Cd2 S3 Se1 Zn2 (#6) was studied in PET-OMat-S (machine-learned potential), where its shear modulus (Hill average) equals 22.97 GPa, its Young's modulus (Hill average) equals 60.66 GPa and its Poisson's ratio (Hill average) equals 0.320.